CrF2 [P42/mnm]
functional: DFT (r2SCAN)
magnetic moment: 1.33 μB/atom